Computed values

formula, space group, theory, result
TaZn2Sb, I-4m2, PBEsol, "directionally averaged resistivity–mean free path product 37.06 10⁻¹⁶ Ω m²; product of resistivity and electron mean free path in the ab plane 36.88 10⁻¹⁶ Ω m²; ρ × λ parallel to the c axis 37.43 10⁻¹⁶ Ω m²; Hill-averaged Poisson ratio 0.266; longitudinal sound speed in the polycrystalline material 4.605 km s⁻¹; speed of sound (shear waves, polycrystal) 2.600 km s⁻¹"
TaIrCu2, I4/mmm, PBEsol, "directionally averaged resistivity–mean free path product 10.10 10⁻¹⁶ Ω m²; product of resistivity and electron mean free path in the ab plane 7.517 10⁻¹⁶ Ω m²; ρ × λ parallel to the c axis 32.37 10⁻¹⁶ Ω m²; Hill-averaged Poisson ratio 0.343; longitudinal sound speed in the polycrystalline material 4.786 km s⁻¹; speed of sound (shear waves, polycrystal) 2.339 km s⁻¹"
Y2NS, R3m, PBEsol, "directionally averaged resistivity–mean free path product 18.36 10⁻¹⁶ Ω m²; product of resistivity and electron mean free path in the ab plane 13.86 10⁻¹⁶ Ω m²; ρ × λ parallel to the c axis 52.28 10⁻¹⁶ Ω m²; Hill-averaged Poisson ratio 0.233; longitudinal sound speed in the polycrystalline material 6.624 km s⁻¹; speed of sound (shear waves, polycrystal) 3.911 km s⁻¹"
MoPt2Ag, P4/mmm, PBEsol, "directionally averaged resistivity–mean free path product 9.412 10⁻¹⁶ Ω m²; product of resistivity and electron mean free path in the ab plane 8.786 10⁻¹⁶ Ω m²; ρ × λ parallel to the c axis 10.98 10⁻¹⁶ Ω m²; Hill-averaged Poisson ratio 0.311; longitudinal sound speed in the polycrystalline material 4.685 km s⁻¹; speed of sound (shear waves, polycrystal) 2.453 km s⁻¹"
YPt2Zn, I4/mmm, PBEsol, directionally averaged resistivity–mean free path product 13.60 10⁻¹⁶ Ω m²; product of resistivity and electron mean free path in the ab plane 26.64 10⁻¹⁶ Ω m²; ρ × λ parallel to the c axis 6.875 10⁻¹⁶ Ω m²; Hill-averaged Poisson ratio 0.376
MgPt2Ga, I4/mmm, PBEsol, "directionally averaged resistivity–mean free path product 12.12 10⁻¹⁶ Ω m²; product of resistivity and electron mean free path in the ab plane 20.42 10⁻¹⁶ Ω m²; ρ × λ parallel to the c axis 6.685 10⁻¹⁶ Ω m²; Hill-averaged Poisson ratio 0.341; longitudinal sound speed in the polycrystalline material 4.319 km s⁻¹; speed of sound (shear waves, polycrystal) 2.123 km s⁻¹"
ordered Mg0.5Cd0.5Y, P4mm, PBEsol, "directionally averaged resistivity–mean free path product 12.42 10⁻¹⁶ Ω m²; product of resistivity and electron mean free path in the ab plane 10.45 10⁻¹⁶ Ω m²; ρ × λ parallel to the c axis 19.93 10⁻¹⁶ Ω m²; Hill-averaged Poisson ratio 0.260; longitudinal sound speed in the polycrystalline material 3.999 km s⁻¹; speed of sound (shear waves, polycrystal) 2.277 km s⁻¹"
Au2NiIn, I-4m2, PBEsol, directionally averaged resistivity–mean free path product 9.458 10⁻¹⁶ Ω m²; product of resistivity and electron mean free path in the ab plane 10.74 10⁻¹⁶ Ω m²; ρ × λ parallel to the c axis 7.638 10⁻¹⁶ Ω m²; Hill-averaged Poisson ratio 0.416
Hf2NSe, R3m, PBEsol, "directionally averaged resistivity–mean free path product 9.959 10⁻¹⁶ Ω m²; product of resistivity and electron mean free path in the ab plane 11.09 10⁻¹⁶ Ω m²; ρ × λ parallel to the c axis 8.275 10⁻¹⁶ Ω m²; Hill-averaged Poisson ratio 0.283; longitudinal sound speed in the polycrystalline material 4.876 km s⁻¹; speed of sound (shear waves, polycrystal) 2.684 km s⁻¹"
Pd2AgAl, P4/mmm, PBEsol, "directionally averaged resistivity–mean free path product 10.73 10⁻¹⁶ Ω m²; product of resistivity and electron mean free path in the ab plane 12.18 10⁻¹⁶ Ω m²; ρ × λ parallel to the c axis 8.658 10⁻¹⁶ Ω m²; Hill-averaged Poisson ratio 0.341; longitudinal sound speed in the polycrystalline material 4.890 km s⁻¹; speed of sound (shear waves, polycrystal) 2.404 km s⁻¹"
RePt3, I4/mmm, PBEsol, "directionally averaged resistivity–mean free path product 7.979 10⁻¹⁶ Ω m²; product of resistivity and electron mean free path in the ab plane 6.596 10⁻¹⁶ Ω m²; ρ × λ parallel to the c axis 13.74 10⁻¹⁶ Ω m²; Hill-averaged Poisson ratio 0.295; longitudinal sound speed in the polycrystalline material 4.971 km s⁻¹; speed of sound (shear waves, polycrystal) 2.682 km s⁻¹"
CaLaSe2, P4/mmm, PBEsol, "directionally averaged resistivity–mean free path product 20.31 10⁻¹⁶ Ω m²; product of resistivity and electron mean free path in the ab plane 19.46 10⁻¹⁶ Ω m²; ρ × λ parallel to the c axis 22.24 10⁻¹⁶ Ω m²; Hill-averaged Poisson ratio 0.268; longitudinal sound speed in the polycrystalline material 4.615 km s⁻¹; speed of sound (shear waves, polycrystal) 2.599 km s⁻¹"
WCuNi2, I-4m2, PBEsol, "directionally averaged resistivity–mean free path product 10.34 10⁻¹⁶ Ω m²; product of resistivity and electron mean free path in the ab plane 7.868 10⁻¹⁶ Ω m²; ρ × λ parallel to the c axis 27.80 10⁻¹⁶ Ω m²; Hill-averaged Poisson ratio 0.374; longitudinal sound speed in the polycrystalline material 5.206 km s⁻¹; speed of sound (shear waves, polycrystal) 2.333 km s⁻¹"
LaScS2, R-3m, PBEsol, "directionally averaged resistivity–mean free path product 12.31 10⁻¹⁶ Ω m²; product of resistivity and electron mean free path in the ab plane 13.05 10⁻¹⁶ Ω m²; ρ × λ parallel to the c axis 11.06 10⁻¹⁶ Ω m²; Hill-averaged Poisson ratio 0.285; longitudinal sound speed in the polycrystalline material 5.676 km s⁻¹; speed of sound (shear waves, polycrystal) 3.110 km s⁻¹"
CdScS2, R-3m, PBEsol, "directionally averaged resistivity–mean free path product 16.04 10⁻¹⁶ Ω m²; product of resistivity and electron mean free path in the ab plane 24.92 10⁻¹⁶ Ω m²; ρ × λ parallel to the c axis 9.366 10⁻¹⁶ Ω m²; Hill-averaged Poisson ratio 0.276; longitudinal sound speed in the polycrystalline material 4.609 km s⁻¹; speed of sound (shear waves, polycrystal) 2.562 km s⁻¹"
PdAu2Zn, I-4m2, PBEsol, directionally averaged resistivity–mean free path product 10.94 10⁻¹⁶ Ω m²; product of resistivity and electron mean free path in the ab plane 14.56 10⁻¹⁶ Ω m²; ρ × λ parallel to the c axis 7.305 10⁻¹⁶ Ω m²; Hill-averaged Poisson ratio 0.421